Simulation summary

| compound | space group | method | RPA ferromagnetic stabilization energy [meV per magnetic atom] |
|---|---|---|---|
| CaMo2O4 | Fd-3m | the RPA on the spins' coupling (on r²SCAN+U's orbitals) | -139 |